{"compound": "the reaction CH2C(C)CC(CH)CH* → CH2C(C)CCCH* + CH* on Ru(10-15)", "method": "RPBE//rev-vdW-DF2", "remark": "not checked against measurements", "reaction energy with each species adsorbed separately [eV]": -1.01}